First-principles data

PBEsol gives Mg5VO6 (C2/m) a magnetic moment of 0.25 Bohr magnetons per atom.

r2SCAN predicts that ZrMoW₂N₂ (Amm2) has a formation energy from the elements of -0.42 eV atom⁻¹.

PBE0 predicts that HgCd₂S₂Se (I4̄m2) has a theoretical Eg (direct) of 1.825 eV.

rev-vdW-DF2 gives Ca₂Ru₂GaSi (P4mm) a theoretical Eg of 0.00 eV.

PBEsol predicts that Mg₂Pd₃Sb (P3̄m1) has an intrinsic resistivity at 300 K of 18.2 micro-ohm cm.

PBEsol gives In3GaS3Se3 (R3) a min. optical phonon freq. at Γ (imag. as negative) of 49.25 1/cm.

r²SCAN+SOC gives indium(I) selenide (Cmcm) an average volume per atom of 26.7 Å^3/atom.

PBEsol gives BaLaH₅ (C2/c) a hole effective mass (harmonic mean over directions) of 0.708 mₑ.